Computed values

Pt5Ni2V (space group Pbam, orthorhombic) was studied in r²SCAN, where its magnetic moment equals 0.10 μ_B/atom.
Within r²SCAN+U, Cs2NiPuO6 (space group C2/m) is found to have a magnetic moment of 0.20 μ_B/atom.
Within r²SCAN, Pt12Mn3Ti (space group P4/mmm, tetragonal) is found to have a magnetic moment of 0.87 μ_B/atom.
CuRhMn2 (space group Pmm2, orthorhombic) was studied in r²SCAN, where its magnetic moment equals 0.01 μ_B/atom.
CuAg2Br6 (space group P21/c, monoclinic) was studied in r²SCAN+rVV10, where its magnetic moment equals 0.00 μ_B/atom.
FeAg2GeS4 (space group I-4, tetragonal) was studied in r²SCAN, where its magnetic moment equals 0.00 μ_B/atom.
Al3Nb4Y2C3 (space group C2/c, monoclinic) was studied in r²SCAN, where its magnetic moment equals 0.06 μ_B/atom.
Within r²SCAN, Ag2Pd3 (space group R-3m, rhombohedral) is found to have a magnetic moment of 0.14 μ_B/atom.